Simulation summary

1. tetragonal Au<sub>2</sub>CuAs [No. 123]: PET-MAD-S 1.6 (machine-learned potential) (remark: without LO-TO splitting) highest Γ-point phonon frequency 183 cm-1
2. triclinic C<sub>12</sub>H<sub>14</sub>N<sub>4</sub>O<sub>6</sub>Zn [No. 2], under 0.5 GPa pressure: PET-OMAD-S+D3(BJ) (machine-learned potential) (remark: without LO-TO splitting) highest Γ-point phonon frequency 3134 cm-1
3. orthorhombic Mg<sub>2</sub>Gd<sub>3</sub>In [No. 65]: MACE-MPA-0 (machine-learned potential) (remark: without LO-TO splitting) highest Γ-point phonon frequency 204 cm-1
4. UCdO4 [Cmmm]: PBEsol (remark: without LO-TO splitting) highest Γ-point phonon frequency 706 cm-1